Computed values

crystal, symmetry, theory, result
RbY2CsS4, P-6m2, PBEsol+SOC, elastic tensor component C13 25.61 GPa; elastic tensor component C33 86.92 GPa; elastic tensor component C44 26.08 GPa; Poisson's ratio from the Hill-averaged bulk and shear moduli 0.250; longitudinal acoustic velocity (polycrystalline average) 4.535 km s⁻¹; S-wave velocity of the polycrystalline material 2.620 km s⁻¹
Sr2PdSe, R-3m, PBEsol, elastic tensor component C13 31.05 GPa; elastic tensor component C33 67.56 GPa; elastic tensor component C44 30.07 GPa; Poisson's ratio from the Hill-averaged bulk and shear moduli 0.275; longitudinal acoustic velocity (polycrystalline average) 3.731 km s⁻¹; S-wave velocity of the polycrystalline material 2.080 km s⁻¹
Sr2NiGe, R3m, PBEsol, elastic tensor component C13 7.32 GPa; elastic tensor component C33 33.94 GPa; elastic tensor component C44 3.76 GPa; intraband plasma frequency ωp (isotropic average) 2.676 eV; free-carrier plasma energy in the ab plane 3.197 eV; c-axis unscreened plasma energy 1.023 eV
SnSi5C6, P3m1, GFN1-xTB (tight binding), "elastic tensor component C13 82.60 GPa; elastic tensor component C33 424.6 GPa; elastic tensor component C44 96.80 GPa; Poisson's ratio from the Hill-averaged bulk and shear moduli 0.244; theoretical Vickers hardness (Hv, empirical model) 18.76 GPa; longitudinal acoustic velocity (polycrystalline average) 9.628 km s⁻¹"
K5AuO2S, P4/mmm, HSE03+SOC, elastic tensor component C13 15.43 GPa; elastic tensor component C33 72.19 GPa; elastic tensor component C44 7.94 GPa; Poisson's ratio from the Hill-averaged bulk and shear moduli 0.299; longitudinal acoustic velocity (polycrystalline average) 3.786 km s⁻¹; S-wave velocity of the polycrystalline material 2.026 km s⁻¹
Cd4ZnSe5, I-4m2, PBEsol, elastic tensor component C13 47.69 GPa; elastic tensor component C33 69.07 GPa; elastic tensor component C44 24.28 GPa; Poisson's ratio from the Hill-averaged bulk and shear moduli 0.356; longitudinal acoustic velocity (polycrystalline average) 3.707 km s⁻¹; S-wave velocity of the polycrystalline material 1.751 km s⁻¹
SrMgPd2, R-3m, HSE06, elastic tensor component C13 23.58 GPa; elastic tensor component C33 65.94 GPa; elastic tensor component C44 18.13 GPa; Poisson's ratio from the Hill-averaged bulk and shear moduli 0.283; longitudinal acoustic velocity (polycrystalline average) 3.629 km s⁻¹; S-wave velocity of the polycrystalline material 1.998 km s⁻¹
YSbO3, R3m, PBEsol, elastic tensor component C13 42.75 GPa; elastic tensor component C33 66.46 GPa; elastic tensor component C44 19.20 GPa; Poisson's ratio from the Hill-averaged bulk and shear moduli 0.345; longitudinal acoustic velocity (polycrystalline average) 4.554 km s⁻¹; S-wave velocity of the polycrystalline material 2.216 km s⁻¹
HfZrInGa, P4mm, PBEsol, elastic tensor component C13 78.04 GPa; elastic tensor component C33 180.4 GPa; elastic tensor component C44 83.20 GPa; intraband plasma frequency ωp (isotropic average) 4.730 eV; free-carrier plasma energy in the ab plane 5.394 eV; c-axis unscreened plasma energy 2.986 eV
Zn4SSe2Te, I-42m, LDA, elastic tensor component C13 57.20 GPa; elastic tensor component C33 95.95 GPa; elastic tensor component C44 43.25 GPa; Poisson's ratio from the Hill-averaged bulk and shear moduli 0.305; longitudinal acoustic velocity (polycrystalline average) 4.551 km s⁻¹; S-wave velocity of the polycrystalline material 2.409 km s⁻¹
PbGeSeTe, R3m, PBEsol, elastic tensor component C13 29.26 GPa; elastic tensor component C33 56.84 GPa; elastic tensor component C44 33.11 GPa; Poisson's ratio from the Hill-averaged bulk and shear moduli 0.241; longitudinal acoustic velocity (polycrystalline average) 3.282 km s⁻¹; S-wave velocity of the polycrystalline material 1.918 km s⁻¹
Rh3Sb, I4/mmm, PBEsol, elastic tensor component C13 193.9 GPa; elastic tensor component C33 327.8 GPa; elastic tensor component C44 99.55 GPa; intraband plasma frequency ωp (isotropic average) 4.623 eV; free-carrier plasma energy in the ab plane 4.569 eV; c-axis unscreened plasma energy 4.730 eV